Calculated properties

In experiments on TiGe2 (TiSi2 type, Fddd), the density is 6.69 g/cm³ (X-ray). According to r²SCAN, TiGe₂ in P6₂22 has a ρ_calc of 6.772 g cm⁻³, an avg. NN distance rNN of 2.668 Å, an a of 4.918 Å, a cell parameter along the c axis of 6.782 Å and an average of the 10 shortest interatomic distances from the Ti site of 2.772 Å. At the r²SCAN level, SiS₂ in Pna2₁ ((001) in-plane biaxial strain of +0.75%) shows a strain energy per atom of 0.563 meV per atom and an average of the two in-plane principal stresses (tension taken as positive) of 0.532 GPa. At the LDA level, CaMnS₂O₈ in C2/m (using the CaCoS₂O₈ cell parameters) shows a net spin moment of 0.42 μB per atom. At the r²SCAN level, Y2Mn4Sn3Si in Amm2 (remark: not the ground state) shows a ρ_calc of 6.125 g cm⁻³, an avg. NN distance rNN of 2.696 Å, an a of 6.057 Å, a unit-cell parameter b of 6.019 Å, a cell parameter along the c axis of 11.63 Å and an average distance between Sn and its 5 nearest neighbours of 2.707 Å.